formula; case; method; remark; outward kinetic energy left to the TiO3 once it has escaped (estimated after a recoil of 19.26 eV) [eV]; outward kinetic energy left to the TiO3 once it has escaped (estimated after a recoil of 20.67 eV) [eV]
initially bare TiN(100), then modified (N replaced by 2 O: 2.8 per nm²); recoil ejection of TiO3 from the surface, kick along the outward normal to the group TiO3 as a whole with ligands that it shared with its neighbours, which has 3 Ti-N and 8 O-Ti bonds to the surface and whose Ti lies 1.64 Å below the highest atom, 0.71 nm² cell at 0 K; r²SCAN molecular dynamics; not checked against measurements; 0.59; 2.03